Simulation summary

formula  case  theory  remark  core-level Hf 4f7/2 binding energy (from the vacuum level of the adsorbate-free surface, calibrated to one measured line) [eV]
hydroxylated m-HfO2(-111) slab with 2.3 singly coordinated and 2.3 bridge-bonded OH groups per nm² of surface  surface Hf atom (bonded to 6 O, and to Cl of the adsorbate; 1.6 Å below the adsorbate-free surface's top heavy atom; one of 2 alike) beside intact adsorbed AlCl3, surface concentration Γ = 0.76 nm⁻²  HSE06 ΔSCF on r2SCAN+rVV10 geometries  its lab check passed, but had no case like this; its calibration, in a metal, may not carry over; less sure for a transition metal in a compound  21.54